First-principles data

r2SCAN+U run on denningite-type MnCuTe4O10 finished: shortest Te–O bond length = 1.89 Å, shortest Cu–O bond length = 1.98 Å, shortest Mn–O bond length = 2.23 Å